NbTiPb2O6 (P4/mmm) was studied in DFT (PBEsol) (remark: without LO-TO splitting), where its maximum zone-center phonon frequency (no LO-TO splitting) equals 636 cm⁻¹.
NiSr2TeO6 (P4/mbm) was studied in DFT (PBE), where its E_f equals -1.7 eV/atom.
Within hybrid DFT (HSE06), an atomically thin sheet of SbBiSeTe2 is found to have a computed lowest direct band-gap energy E_dir of 1.423 eV.
Within DFT (r2SCAN), SnSb2S2Te2 (R3m) (remark: doubtful: it includes the strain energy of another functional's geometry) is found to have an E_f of -0.2 eV/atom.